According to r²SCAN, S substituting for N in rock-salt TiN (Fm-3m) (1 in 16) (remark: doubtful: it includes the strain energy of another functional's geometry) has a substitution energy of 3.07 eV.

At the revTPSS level, KSnAs(10-10) (P6<sub>3</sub>mc) (14.2 Å slab) (remark: doubtful: it includes the strain energy of another functional's geometry) shows a surface energy of 0.58 J/m².

At the r²SCAN level, Al<sub>3</sub>PAsSb(010) (Cm) (4.1 Å slab) shows an electron affinity of 3.69 eV.

At the GGA-PBE level, Ti<sub>2</sub>Ga(10-10) (P6<sub>3</sub>/mmc) (11.6 Å slab) (remark: doubtful: it includes the strain energy of another functional's geometry) shows a surface energy of 2.07 J/m².

At the PBE0 level, MgAu2TiGe2 (R3m) shows a calculated widest gap near the Fermi level of 1.123 eV and a calculated gap between filled and empty levels of 1.123 eV.

At the GGA-PBEsol level, L12 MnNi<sub>3</sub> shows a magnetic moment of 1.13 μB per atom. When it is measured, the saturation moment per atom is 1.1 μB (Cu3Au type, 0 K, ordered state).

At the GGA-PBE level, In<sub>2</sub>GaPAs<sub>2</sub> (P3m1) shows a volume of 26.7 Å³ per atom.

At the HSEsol level, a neutral Sn-on-Si antisite defect (SnSi) in ordered Sn<sub>0.5</sub>Si<sub>0.5</sub>O<sub>2</sub> (P-42<sub>1</sub>m) (supercell size: 24 atoms) shows a calculated widest gap near the Fermi level of 4.365 eV and a calculated gap between filled and empty levels of 4.365 eV.

At the LDA level, a sheet of BVCGe (R3m) (1 layer) shows a density of states within about 0.2 eV of the Fermi level of 0.436 states/eV per atom.

At the GGA-PBEsol level, VNbN<sub>2</sub> (Cmc2<sub>1</sub>) shows a lattice constant a of 5.489 Å, a lattice constant b of 5.675 Å, a lattice constant c of 4.921 Å, a density of 7.447 g/cm³, a mean distance to the nearest neighbour of 2.113 Å and a shortest distance between two atoms of 2.110 Å.

According to GGA-PBE, Li<sub>2</sub>GeWO<sub>6</sub> (R-3) has a hole mass (harmonic mean over directions) of 2.282 m_e, a shear modulus (Hill average) of 108.3 GPa, a Young's modulus (Hill average) of 265.3 GPa, an elastic constant C11 of 288.3 GPa and an elastic constant C12 of 66.36 GPa.

At the HSE06 level, ScCu<sub>2</sub>GaO<sub>4</sub>(11-20) (P-3m1) (6.2 Å slab) shows an electron affinity of 2.70 eV.